DFT results

- a-InGaZnO₄ with a surface OH coverage of 6.9 per nm², reaction HfCl4 → HfCl3* + Cl* at a full inhibitor layer of aniline (bound by aniline + OH* → C6H6N* + H2O; 4.3 per nm²), in-plane cell area 1.16 nm²: r2SCAN+rVV10 (remark: an unconfirmed saddle; one patch of a glass that a learned potential made; the slab has a lower form) reacting Hf-O distance at the transition state 2.12 Å, reacting Cl-Ga distance at the transition state 2.77 Å, reacting Hf-Cl distance at the transition state 3.32 Å, reacting O-Ga distance at the transition state 1.94 Å
- gas-phase reaction Cr(tfac)3 → Cr(tfac)2 + tfac, tfac: trifluoroacetylacetonato: ωB97M-V//PBE0-D3(BJ) (remark: not checked against measurements) bond dissociation enthalpy at 298 K 322.1 kJ/mol, Gibbs energy of reaction at 298 K and 1 bar 255 kJ/mol, Gibbs energy of reaction at 500 K and 1 bar 208 kJ/mol, Gibbs energy of reaction at 700 K and 1 bar 162 kJ/mol
- aqueous-phase scission of the indium–nitrogen bond in InCl₂(H₂O)-NH₂ (a molecular model for InN) by H₃PO₄, explicit solvation by 3 further H2O, 1 mol dm⁻³ etchant, mechanism in which the metal first coordinates the new ligand: PBE0-D3(BJ)/SMD//B3LYP-D4 (remark: this method missed its lab check; includes the metal's uptake of water; the metal may hold too few waters) Gibbs energy of the reactant complex relative to the separated reactants (25 °C) -28.7 kJ/mol, Gibbs energy of the first transition state relative to the separated reactants (In-O forms, 25 °C) -6.0 kJ/mol, Gibbs energy of the intermediate relative to the separated reactants (with the bond whole and a new group other than water on the metal, 25 °C) -45.2 kJ/mol, Gibbs energy of the second transition state relative to the separated reactants (In-N breaks, 25 °C) 17.7 kJ/mol, Gibbs energy of the product complex relative to the separated reactants (25 °C) -39.3 kJ/mol
- amorphous mixed oxide of indium, gallium and zinc in the atomic proportions 5:1:6, In atom (with a share of the trapped electrons; neighbours O at 2.15, 2.18 and 2.18 Å; nearest metal In at 3.07 Å; 2.86 Å from the defect) at interstitial H (charge -1; as a hydroxyl; nearest metals Zn at 2.4 Å, Zn at 2.5 Å, In at 2.5 Å, Zn at 2.5 Å and In at 2.9 Å): r²SCAN (remark: such values missed their lab check, which had only other elements; a learned potential made the glass; metals trap two of the electrons, and in HSE06 such forms are almost never as stable as charge +1; includes a lasting rearrangement of the glass; the sign means little, as η is near 1) quadrupole coupling C_Q of ¹¹⁵In -353 MHz, field-gradient asymmetry η 0.94
- diamond-cubic Ge (Fd-3m), Al on Ge's site next to interstitial F, at the measured lattice, charge -2, atom: Al with 1 F at 1.80 Å and 4 Ge at 2.45 to 2.58 Å, part of the defect: HSE06 ΔSCF on r2SCAN geometries (remark: such values missed their lab check, which had only other elements; one k-point can split like atoms by about 0.3 eV) core-level Al 2p binding-energy shift (relative to Al on Ge's site at charge -1) -0.05 eV
- cubic LuRu (Pm-3m, cubic): r2SCAN + Boltzmann transport (remark: this method missed its lab check) phonon-limited resistivity at 295 K 6.94 μΩ cm, phonon-limited resistivity at 373 K 8.85 μΩ cm, phonon-limited resistivity at 673 K 15.7 μΩ cm
- CH₃CCH* → CH₂CCH* + H* on W(110): rev-vdW-DF2 (remark: not checked against measurements) reaction energy (each species adsorbed separately) 0.09 eV
- gas-phase dissociative electron attachment e⁻ + SiI(NMe2)3 → Si(NMe2)3⁻ + I: r2SCAN-D4//ωB97X-D3(BJ) (remark: not checked against measurements) thermochemical threshold energy at 0 K 2.57 eV
- cubic BN (F-43m, cubic), Zr_{B}, [defect] = 1×10²⁰ cm⁻³, q = +1, ignoring scattering from mobile carriers: PBEsol (partly with r2SCAN force constants) + T-matrix and Boltzmann transport (remark: the same calculation in r2SCAN missed its lab check on dopants that give free carriers; the defect's scattering is probably a little low; from a small supercell, whose images affect the defect strongly) lattice thermal conductivity at 200 K 334 W/(m K), lattice thermal conductivity at 400 K 268 W/(m K), lattice thermal conductivity at 600 K 239 W/(m K)
- reaction Ru(C6H6)(chd)* → Ru(chd)* + C6H6* on Ru(0001) precovered with 5.0 O per nm², 1.59 nm² cell, chd: 1,3-cyclohexadiene: harmonic transition-state theory on optB88-vdW//rev-vdW-DF2 (remark: the same calculation in rev-vdW-DF2 missed its lab check on clean surfaces' barriers; DFT didn't follow the whole path; the saddle is mainly another motion than the bond's breaking; may be too fast, as any rise to the separated fragments isn't counted) log10 of the forward rate constant in s⁻¹ (200 °C) 0.1, log10 of the forward rate constant in s⁻¹ (300 °C) 2.2, log10 of the forward rate constant in s⁻¹ (400 °C) 3.6
- a-SiO₂ with a surface OH coverage of 4.1 per nm², reaction O-[C4H12NSi]* + Ru(EtCp)2 → O-Ru(EtCp)* + [C4H12NSi]EtCp (Ru(EtCp)2 = bis(ethylcyclopentadienyl)ruthenium) at a full inhibitor layer of bis(dimethylamino)dimethylsilane (bound by SiMe2(NMe2)2 + H* → SiC4H12N* + C2H7N; 2.1 per nm²), 1.45 nm² supercell, gas pressure 10 Pa: transition-state theory on rev-vdW-DF2//r2SCAN+rVV10 (remark: not checked against measurements; from a constrained structure, not a true saddle; one patch of a glass that a learned potential made; the slab has a lower form; with estimated vibrations) log10 of the rate constant of the reaction from the adsorbed state in s⁻¹ (250 °C) -29.4
- gas-phase dissociative electron attachment e⁻ + SiF2(NMe2) → SiF2 + NMe2⁻: PBE0-D3(BJ)//ωB97X-D3(BJ) (remark: not checked against measurements) thermochemical threshold energy at 0 K 1.72 eV
- gas-phase reaction SiH3Me + H2O → SiH3(OH) + CH4: ωB97M-V//PBE0-D3(BJ) (remark: not checked against measurements; the barrier from the reactants' complex may be much higher) activation enthalpy at 298 K (one step, from separated reactants) 187.5 kJ/mol, Gibbs energy of activation at 298 K and 1 bar (one step, from separated reactants) 228 kJ/mol, Gibbs energy of activation at 500 K and 1 bar (one step, from separated reactants) 256 kJ/mol, Gibbs energy of activation at 700 K and 1 bar (one step, from separated reactants) 284 kJ/mol
- amorphous phase of Ta₃N₅, reaction Ta-N + HF → Ta-F + H-N of one molecule with one Ta-N bond, one site picked for a low TS (d(Ta–N) = 2.08 Å, CN(attacked Ta) = 6 N, CN(leaving N) = 3 Ta, ∠Ta–N–Ta = 90° and 100° to the bond), product: r2SCAN+rVV10 (remark: a learned potential made the glass; the molecule falls apart with no barrier; the attacked bond doesn't fully break) Bader charge of the attacked Ta 2.67 e, Bader charge of the leaving N -1.50 e, Bader charge of the molecule's F -0.72 e, Bader charge of the transferred H 0.47 e
- gas-phase ion-pair formation e⁻ + 4-MeOC6H4NH2 → C7H7O⁺ (SMILES COc1cc[c]cc1) + NH2⁻ + e⁻, parent molecule: 4-methoxyaniline: B2GP-PLYP-D3(BJ)//ωB97X-D3(BJ) (remark: not checked against measurements; a ground state's spin is unsure) thermochemical threshold energy at 0 K 11.88 eV
- CH₂CHCHCHO on the (211) surface of iridium: optB88-vdW//rev-vdW-DF2 (remark: the same calculation in rev-vdW-DF2 missed its lab check) formation energy (against CH4(g), H2O(g) and H2(g)) 2.12 eV
- gas-phase reaction Nb(NtBu)(NEt2)3 + H2O → Nb(NtBu)(NEt2)2(OH) + HNEt2: ωB97M-V//PBE0-D3(BJ) (remark: not checked against measurements; the reactants first form a complex; the barrier from the reactants' complex may be much higher) activation enthalpy at 298 K (one step, from separated reactants) -8.6 kJ/mol, Gibbs energy of activation at 298 K and 1 bar (one step, from separated reactants) 45 kJ/mol, Gibbs energy of activation at 500 K and 1 bar (one step, from separated reactants) 80 kJ/mol, Gibbs energy of activation at 700 K and 1 bar (one step, from separated reactants) 114 kJ/mol
- regular Zn-O bond near the a-HfO₂/a-InGaZnO₄ interface, 0.4 Å into the amorphous HfO2 from interface 1, total charge 0, reaction: Zn-O + H2O → Zn-OH + H-O: r2SCAN+rVV10 (remark: one path at one site in one model; not checked against measurements) energy of the initial state relative to the neutral site alone and H2O in the gas -0.87 eV, energy of the transition state relative to the neutral site alone and H2O in the gas 0.48 eV, energy of the final state relative to the neutral site alone and H2O in the gas -1.01 eV
- dissociative electron ionisation of an isolated AgS molecule (products: Ag, S⁺, 2 e⁻): PBE0-D3(BJ)//ωB97X-D3(BJ) (remark: not checked against measurements) thermochemical threshold energy at 0 K 12.70 eV
- gas-phase dissociation MgCp(SMe) → MgCp + SMe: B2GP-PLYP-D3(BJ)//ωB97X-D3(BJ) (remark: not checked against measurements) bond dissociation energy at 0 K 3.23 eV
- AlMe3 adsorbed on fluorinated β-Ga2O3(010), with 2.9 terminal F and 8.7 bridging F per nm², undissociated, 0.73 molecules/nm²: RPBE-D3//r2SCAN+rVV10 (remark: not checked against measurements; partly dissociated, with a bond stretched by over 18%; counts from the monomer, though the vapour can be largely dimers; the surface is metastable, as it has a lower form; at best metastable, as a reacted form is lower in r2SCAN+rVV10) adsorption energy (negative if bound) -1.66 eV
- the CsCl-type RuAl(110) / CsCl-type RhAl(110) junction, listed from the bottom up, strained by up to 0.1%, close-packed rows parallel: r2SCAN + Landauer transport (remark: this method missed its lab check on sharp joins of pure metals; an idealized interface; it has moments that may be an artifact) specific resistance 2.74 fΩ m², mean electron reflection probability (incident from the lower RuAl) 82.9 %, mean electron reflection probability (incident from the upper RhAl) 43.5 %, Landauer conductance per area 0.2308 ×10¹⁵ S/m²
- reaction of the OH⁻ anion with Ge(SiH₃)₂(OH)–SiH₃ (model compound for SiGe) that cleaves the Ge–Si linkage in water, extra explicit H2O: 3, etchant: 1 mol/L, pathway: direct, no adduct: ωB97M-V/SMD//B3LYP-D4 (remark: this method missed its lab check) electronic energy of the reactant complex relative to the separated reactants -53.2 kJ/mol, electronic energy of the intermediate relative to the separated reactants (with the bond broken and a new group on the center) 11.2 kJ/mol, electronic energy of the second transition state relative to the separated reactants (H transfer) 39.2 kJ/mol, electronic energy of the product complex relative to the separated reactants -53.9 kJ/mol
- orthorhombic La₂Ir₃Ge₅ (Ibam, orthorhombic), DFT-r2SCAN optimised structure, c_0 < a_0 < b_0: r2SCAN + spin-orbit coupling + Boltzmann transport with a constant relaxation time (remark: the same calculation in r2SCAN missed its lab check on Hall coefficients for a constant mean free path) ordinary weak-field Hall coefficient at 295 K (negative if electron-like) (field along a) 4.59 ×10⁻¹⁰ m³/C, ordinary weak-field Hall coefficient at 295 K (negative if electron-like) (field along b) 4.57 ×10⁻¹⁰ m³/C, ordinary weak-field Hall coefficient at 295 K (negative if electron-like) (field along c) 22.1 ×10⁻¹⁰ m³/C, ordinary weak-field Hall coefficient at 295 K (negative if electron-like) (averaged over directions) 10.4 ×10⁻¹⁰ m³/C
- amorphous SiO₂ with one OH group per six Si atoms (Si₃₆O₇₅H₆ model), reaction Si-O + H2O → Si-OH + H-O of one molecule with one Si-O bond, once the molecule has reacted with one 1.64 Å bond between the attacked Si (bonded to 4 O) and the leaving O (bonded to 2 Si, bond angle 120°), selected for its low transition state: r2SCAN+rVV10 (remark: the glass is a bond-switching model) Bader charge of the attacked Si 3.27 e, Bader charge of the leaving O -1.51 e, Bader charge of the molecule's O -1.48 e, Bader charge of the transferred H 0.69 e
- aqueous cleavage of the Ge-Ge bond of GeH3-GeH3 (a cluster model of germanium) by water, adduct-free direct route in pure H₂O, 3 explicit waters in addition to the reactants: B3LYP-D4/C-PCM (remark: this method missed its lab check; rough, as its top isn't a saddle; ωB97M-V's barriers for Ge and SiGe are far above those from measured etch rates) Gibbs energy rise at 25 °C (between the two points that set ωB97M-V's barrier) 173.2 kJ/mol
- monoclinic HfZrO₄ (Pc, monoclinic), nearest-neighbor V_{Zr}–V_{O} pair, polar orthorhombic phase, Hf and Zr in alternate (001) planes, charge -3, spin 1/2, on the O site with 1 Hf and 2 Zr at a mean 2.11 Å, about C1 symmetry, nucleus: Hf with 6 O at 2.02 to 2.22 Å, 3.53 Å from the atom with the most spin: PBEsol on HSE06 geometries (remark: the isotropic part lacks core polarization) isotropic ¹⁷⁷Hf hyperfine coupling a 196 MHz, axial ¹⁷⁷Hf hyperfine coupling b (A∥ = a + 2b) 9.69 MHz
- polar orthorhombic ZrO₂ (space group Pca2_1) with 3.12% of the cations replaced by Gd and 3.12% by Ta, cell and ions relaxed to zero stress, single Zr₃₀GdTaO₆₄ SQS cell: HSE (remark: not checked against measurements) lattice constant a 5.276 Å, lattice constant b 5.065 Å, lattice constant c 5.091 Å
- vacuum-separated HfO₂ (110) slab containing 8 cation planes and constructed from the non-centrosymmetric orthorhombic structure (space group Pca2_1), polar axis along c, 1 O per surface replaced by 2 Cl each, per 36 Å² cell: one-shot HSE06 on r2SCAN+rVV10 orbitals and geometries (remark: this method missed its lab check; the k-mesh can miss a band edge) ionisation energy (from the bulk band edge, mean of both faces) 9.64 eV
- HI/H/Si₀.₅Ge₀.₅(100)-(2×1) with 1 ML H, i.e. one H per surface dimer atom, undissociated, 0.82 molecules/nm²: rev-vdW-DF2//r2SCAN+rVV10 (remark: not checked against measurements; one random arrangement of the alloy) adsorption energy (negative if bound) -0.20 eV
- amorphous mixed oxide of indium, gallium and zinc in the atomic proportions 2:1:3, Zn atom (bonded to 4 O; to 5 O without the defect; 3.13 Å from the defect) at an O vacancy holding one H (charge -1; as H on metal; the missing O was bonded to 1 In and 2 Zn; nearest metals Zn at 1.9 Å, Zn at 2.2 Å, In at 2.4 Å, In at 2.8 Å and Zn at 3.1 Å): LAK on r2SCAN geometries (remark: such values missed their lab check; a learned potential made the glass; it may ionize in a larger cell; metals trap two of the electrons, and in HSE06 such forms are almost never as stable as charge +1) quadrupole coupling C_Q of ⁶⁷Zn -20.0 MHz
- a Si vacancy near the interface of pseudomorphic Si0.5Ge0.5 on Si(001), 7.7 Å into the Si0.5Ge0.5 from interface 1, at a site bonded to 2 Ge + 2 Si: HSE (remark: one site in one model) net spin moment (charge state -1) 1 μB, shortest distance across the vacancy, Si-Ge (charge state -1) 2.76 Å, largest Hirshfeld spin of one atom, on Si (charge state -1) 0.23 μB